Simulation summary

According to r2SCAN, Y3Mg3Au2Al (P-62m) has a Vzz(Au) of 18.6 ×10²¹ V/m², a quadrupole asymmetry parameter for gold of 0.00, an absolute value of eQV_zz/h at the gold nucleus of 245 MHz and a highest pure quadrupole resonance frequency of gold of 123 MHz.
At the r2SCAN level, Ca5Ga2Ge (I4/mcm) shows an absolute value of eQV_zz/h at the germanium nucleus of 0.363 MHz and a highest pure quadrupole resonance frequency of germanium of 0.060 MHz.
At the r2SCAN level, IrCuAl2 (Cmme) shows a Vzz(Ir) of -6.51 ×10²¹ V/m², a quadrupole asymmetry parameter for iridium of 0.69, an absolute value of eQV_zz/h at the iridium nucleus of 128 MHz and a highest pure quadrupole resonance frequency of iridium of 69.0 MHz.
At the r2SCAN level, SrLaGa (Cmcm) shows a net magnetic moment μ of 0.00 Bohr magnetons per atom.
At the HSE06 level, H_i in Bi2MgSe4 (R-3m) shows an ε(+/−) − Ev of 0.90 eV and an Ec − ε(+/−) of 0.30 eV.
According to r2SCAN, Rh3Si (I4/mcm) has an AU of 0.06.
According to r2SCAN, Ba7Mg2Au2 (Cmmm) has an absolute value of eQV_zz/h at the gold nucleus of 227 MHz and a highest pure quadrupole resonance frequency of gold of 113 MHz.
According to r²SCAN with HSE06 band edges, B_i in Li3BN2 (P2_1/c) (defect formation energy minimized over growth conditions) (remark: further charges may be stable) has a defect formation energy ΔHD,q (q = -3, EF = EV) of 15.24 eV.
At the r²SCAN + SOC level, Mg2FeSbO6 (R3) shows an orbital contribution to the Fe magnetic moment with spins oriented along [−0.02 1 0.03] of 0.015 μ_B and an orbital contribution to the Fe magnetic moment with spins oriented along [1 0.46 0.27] of 0.015 μ_B.
At the r2SCAN level, V_Sn^× in full-Heusler ScPd2Sn (under tin-rich conditions) (remark: ends as Pd on Sn's site beside a vacancy of Pd) shows an energy of formation of 1.58 eV.
According to r2SCAN, Ca2Pt2Au (Immm) has a Vzz(Au) of 32.4 ×10²¹ V/m², a quadrupole asymmetry parameter for gold of 0.62, an absolute value of eQV_zz/h at the gold nucleus of 428 MHz and a highest pure quadrupole resonance frequency of gold of 227 MHz.
At the r²SCAN+rVV10 level, the 197Au Mössbauer spectrum of AuNpI5 (C2/c) shows a quadrupole splitting (QS) at the Au site of 3.45 mm/s, a Vzz(Au) of 31.0 ×10²¹ V/m² and a quadrupole asymmetry parameter for gold of 0.55.
According to r²SCAN with HSE06 band edges, Cl on O's site in tetragonal BaTiO3 (P4mm) (site 1b at 0.5 0.5 0.04) (remark: further charges may be stable; By its imaginary polar vibration the perfect crystal would distort at 0 K, and these numbers are for the undistorted form) has an ε(+/0) − Ev of 3.31 eV and a donor ionization energy (+/0) of 0.00 eV.
According to HSE06, Ca2La3N4 (C2/m) has a calculated smallest direct gap of 0.64 eV.
According to r2SCAN, RhIr2Al3 (P4/mmm) has a Vzz(Ir) of -1.19 ×10²¹ V/m², a quadrupole asymmetry parameter for iridium of 0.00, an absolute value of eQV_zz/h at the iridium nucleus of 23.5 MHz and a highest pure quadrupole resonance frequency of iridium of 11.8 MHz.
According to r²SCAN+rVV10 shifted to the HSE06 gap, C14H15N3 (P-1) has a linear absorption coefficient (direct transitions, 589 nm) of 11 per μm.
At the r2SCAN level, Cu2ZnSnSe3S (P1) shows a root-mean-square displacement of sulfur atoms along a at 298 K of 0.100 Å, an rms displacement of S along the b axis at 298 K of 0.099 Å and an rms displacement of S along c at 298 K of 0.097 Å.
At the r2SCAN level, LaYIrGa (Amm2) shows a Vzz(Ir) of -35.0 ×10²¹ V/m², a quadrupole asymmetry parameter for iridium of 0.49, an absolute value of eQV_zz/h at the iridium nucleus of 691 MHz and a highest pure quadrupole resonance frequency of iridium of 359 MHz.
According to r2SCAN, TaV4Al3 (Pmmm) has a hull distance of 120 meV/atom.
According to r²SCAN+U, Ca3Cr2Si3O12 (Ia-3d) (T = 300 K) has a cubic-to-harmonic force ratio in percent at classical thermal displacements of 13, a percent 4-phonon contribution to τ⁻¹ of heat-carrying phonons of 4 and an off-diagonal contribution to lattice thermal conductivity in percent of 11.
At the r²SCAN+rVV10 level, F-43m BAs(111)B on R-3m RbHoS2(0001) shows an interfacial dipole energy of 3.92 eV.
At the r²SCAN + SOC level, n-type carriers in Ba4P2O (Cmce) shows a maximum PF/τ at 600 K with a Seebeck coefficient of at least 100 μV/K in magnitude of 9.1 ×10¹⁰ W/(m K² s).
At the r2SCAN level, the 193Ir Mössbauer spectrum of K2La2IrO7 (R-3c) shows a quadrupole splitting (QS) at the Ir site of 0.64 mm/s, a Vzz(Ir) of 4.13 ×10²¹ V/m² and a quadrupole asymmetry parameter for iridium of 0.04.
At the r2SCAN level, Sr2FeTcO6 (I4/m) shows a T_Curie of 174 K, a magnetic ordering temperature in the mean-field approximation of 230 K, a ΘCW of 230 K and a bandwidth of the spin-wave dispersion of 80 meV.